Computed values

With DFT (r2SCAN), we obtain for Zr2HCl4 (space group Pm) a current spin polarisation (positive for majority spin) of 0.0 %, a smallest principal plasma frequency of 1.15 eV, a highest plasma energy ħω_p calculated with r2SCAN of 2.33 eV, a resistivity–mean free path product of 53.3 10⁻¹⁶ Ω m², a (ρλ)_min (best transport axis) of 30.2 10⁻¹⁶ Ω m² and a resistivity–mean free path product along the least favorable axis of 96.0 10⁻¹⁶ Ω m².

With DFT (r2SCAN), we obtain for KAuCd4As2 (space group R-3m) a density of 6.61 g/cm3, an energy above the lowest-energy combination of other phases of -6 meV atom⁻¹, a cohesive energy of 2.14 eV/atom and a DOS at the Fermi level of 0.10 per eV per atom.